Task: estimate the r2SCAN result for the Li-Pd-In compound LiPd2In (I4/mmm).
Answer: mean imaginary dielectric constant ε₂ due to interband transitions at wavelengths of 800 to 2500 nm 23

Q: What does r2SCAN give for BaAuGa2Si (barium gold gallium silicide) (Imm2)?
A: The mean imaginary dielectric constant ε₂ due to interband transitions at wavelengths of 800 to 2500 nm is 28.

Q: What does r2SCAN give for Sr4PtN (strontium platinum nitride) (C2/c)?
A: The mean imaginary dielectric constant ε₂ due to interband transitions at wavelengths of 800 to 2500 nm is 18.

Q: What does r2SCAN give for Pd8AgGa2 (C2/m)?
A: The mean imaginary dielectric constant ε₂ due to interband transitions at wavelengths of 800 to 2500 nm is 39.

Task: estimate the r2SCAN result for the Ni-Rh-Au compound Ni2RhAu (P4/mmm).
Answer: mean imaginary dielectric constant ε₂ due to interband transitions at wavelengths of 800 to 2500 nm 60

Q: What does r2SCAN give for Y2Ni3RhAs4 (yttrium nickel rhodium arsenide) (P-4m2)?
A: The mean imaginary dielectric constant ε₂ due to interband transitions at wavelengths of 800 to 2500 nm is 37.

Task: estimate the r2SCAN result for Ti3O (P-31c).
Answer: mean imaginary dielectric constant ε₂ due to interband transitions at wavelengths of 800 to 2500 nm 37

Q: What does r2SCAN give for Sc6CrSb2 (scandium chromium antimonide) (P-62m)?
A: The mean imaginary dielectric constant ε₂ due to interband transitions at wavelengths of 800 to 2500 nm is 25.

Q: What does r2SCAN+rVV10 give for SnTa3Te6 (tin tantalum telluride) (P6_3/mcm)?
A: The mean imaginary dielectric constant ε₂ due to interband transitions at wavelengths of 800 to 2500 nm is 3.9.

Task: estimate the r2SCAN result for Ti3Nb2Ga2 (R-3m).
Answer: mean imaginary dielectric constant ε₂ due to interband transitions at wavelengths of 800 to 2500 nm 39

Q: What does r2SCAN give for Y3SiS2 (P-3m1)?
A: The mean imaginary dielectric constant ε₂ due to interband transitions at wavelengths of 800 to 2500 nm is 8.5.

Task: estimate the r2SCAN result for the Hf-Ni-Pd-Pt compound HfNiPdPt (Pmmm).
Answer: mean imaginary dielectric constant ε₂ due to interband transitions at wavelengths of 800 to 2500 nm 9.7

Q: What does r2SCAN give for W2Ir9Pt (P4/mmm)?
A: The mean imaginary dielectric constant ε₂ due to interband transitions at wavelengths of 800 to 2500 nm is 68.

Task: estimate the r2SCAN result for Y2MgRh4As3 (yttrium magnesium rhodium arsenide) (P-4m2).
Answer: mean imaginary dielectric constant ε₂ due to interband transitions at wavelengths of 800 to 2500 nm 33

Q: What does r2SCAN give for La2Ir4GeSb3 (P-4m2)?
A: The mean imaginary dielectric constant ε₂ due to interband transitions at wavelengths of 800 to 2500 nm is 23.

Task: estimate the r2SCAN result for AmMg3P3 (americium magnesium phosphide) (P6_3/mmc).
Answer: mean imaginary dielectric constant ε₂ due to interband transitions at wavelengths of 800 to 2500 nm 4.8

Q: What does r2SCAN give for LuCo2Ge2 (lutetium cobalt germanide) (I4/mmm)?
A: The mean imaginary dielectric constant ε₂ due to interband transitions at wavelengths of 800 to 2500 nm is 34.

Task: estimate the r2SCAN result for the Mg-Ru-Al compound MgRuAl4 (Pmma).
Answer: mean imaginary dielectric constant ε₂ due to interband transitions at wavelengths of 800 to 2500 nm 23

Task: estimate the r2SCAN result for HfMnB4 (hafnium manganese boride) (P6/mmm).
Answer: mean imaginary dielectric constant ε₂ due to interband transitions at wavelengths of 800 to 2500 nm 36

Task: estimate the r2SCAN result for Sc4Ni2RhIn (R-3m).
Answer: mean imaginary dielectric constant ε₂ due to interband transitions at wavelengths of 800 to 2500 nm 46

Task: estimate the r2SCAN result for La2Mo2N5 (P4/mmm).
Answer: mean imaginary dielectric constant ε₂ due to interband transitions at wavelengths of 800 to 2500 nm 14

Task: estimate the r2SCAN result for the Ta-Rh-Pt compound TaRh2Pt3 (Fddd).
Answer: mean imaginary dielectric constant ε₂ due to interband transitions at wavelengths of 800 to 2500 nm 84

Q: What does r2SCAN give for the Hf-Ga-Sn compound Hf5GaSn3 (P6_3/mcm)?
A: The mean imaginary dielectric constant ε₂ due to interband transitions at wavelengths of 800 to 2500 nm is 25.

Task: estimate the r2SCAN result for the Cr-Rh compound Cr5Rh (P4/mmm).
Answer: mean imaginary dielectric constant ε₂ due to interband transitions at wavelengths of 800 to 2500 nm 26

Q: What does r2SCAN give for the Sc-Zr-Pd compound ScZrPd14 (P4/mmm)?
A: The mean imaginary dielectric constant ε₂ due to interband transitions at wavelengths of 800 to 2500 nm is 43.

Task: estimate the r2SCAN result for the La-Pd-Ga compound La2PdGa2 (C2/m).
Answer: mean imaginary dielectric constant ε₂ due to interband transitions at wavelengths of 800 to 2500 nm 38

Q: What does r2SCAN give for ordered SrIn0.5Ga3.5 (P-4m2)?
A: The mean imaginary dielectric constant ε₂ due to interband transitions at wavelengths of 800 to 2500 nm is 26.

Q: What does r2SCAN give for the Sc-Pd-Cu compound Sc2Pd3Cu4 (C2/m)?
A: The mean imaginary dielectric constant ε₂ due to interband transitions at wavelengths of 800 to 2500 nm is 30.

Task: estimate the r2SCAN result for the Ti-Co-Ni compound Ti2Co3Ni3 (Pmmm).
Answer: mean imaginary dielectric constant ε₂ due to interband transitions at wavelengths of 800 to 2500 nm 29

Q: What does r2SCAN give for the Sr-Mg-Ag-Sn compound SrMgAg2Sn2 (P-3m1)?
A: The mean imaginary dielectric constant ε₂ due to interband transitions at wavelengths of 800 to 2500 nm is 20.

Q: What does r2SCAN give for Hf5Ge4 (P63/mcm)?
A: The mean imaginary dielectric constant ε₂ due to interband transitions at wavelengths of 800 to 2500 nm is 26.

Q: What does r2SCAN give for the Hf-Zr-Pd compound HfZr2Pd9 (P4/mmm)?
A: The mean imaginary dielectric constant ε₂ due to interband transitions at wavelengths of 800 to 2500 nm is 12.